Q: What does r2SCAN give for CdAlSbS (R3m)?
A: The elastic Debye temperature is 262.2 K.

Q: What does TM give for InP (applied [001]–[110] shear of +5.4%)?
A: The computed smallest direct gap is 0.640 eV.
Experimentally, unstrained InP (cubic, F-43m) has a band gap of 1.34 eV (293 K).